amorphous InGaZnO$_4$ cooled from the melt at 270 K/ps, O atom (bonded to 3 In and 1 Ga; 3.02 Å from the defect) at an O vacancy holding two H (charge +2; as one H on metal and a hydroxyl; the missing O was bonded to 2 In and 1 Ga; nearest metals Ga at 1.8 Å, In at 2.4 Å, Zn at 2.9 Å, In at 3.0 Å and In at 3.7 Å) by r2SCAN (remark: not checked against measurements; a learned potential made the glass; without the cell's charged background, about 0.2 eV higher per unit of positive charge; with the core hole its sign may differ) → initial-state O 1s core-level binding energy shift relative to the O average in the defect-free film 0.59 eV, defect-induced initial-state shift in the O 1s binding energy of the same atom -0.04 eV